Calculated properties

| compound | symmetry | system | method | calculated band gap [eV] | experiment |
|---|---|---|---|---|---|
| Ga3PSb2 | I-4m2 | - | HSE06 hybrid DFT | 0.86 | - |
| ZrNb3C2N2 | Pmmm | - | TM | 0.00 | - |
| K2CaIBr3 | Cm | +1% uniaxial strain along [010] | DD-RSH-CAM | 6.20 | - |
| Sn4S2SeTe | Cm, no. 8 | - | LDA (VWN) | 0.00 | - |
| AgBaOH | P4/nmm | - | sX-LDA | 0.00 | - |
| TaPt3 | Pm-3m, no. 221 | - | TM | 0.00 | - |
| 1T-ZrTe2 | - | +2% axial strain in the [11-20] direction | rVV10 | 0.00 | - |
| LuNi2B2C | I4/mmm, no. 139 | +1.5% uniaxial deformation along [001], cell otherwise fixed | HSE06 hybrid DFT | 0.00 | unstrained LuNi2B2C (I4/mmm): band gap 0 eV (a metal, no gap) |
| CdO | P3m1, no. 156 | - | B3PW91 | 1.36 | CdO (Fm-3m): optical gap 2.5 eV |
| MgZn5Te6 | P3m1 | +0.8% biaxial strain in the (10-10) plane | DFT-LDA | 0.96 | - |
| BaCuSb | Cmcm, no. 63 | - | HSE06 hybrid DFT | 0.33 | - |
| BaSr3H6Br2 | Cm, no. 8 | - | HSE06 hybrid DFT | 3.00 | - |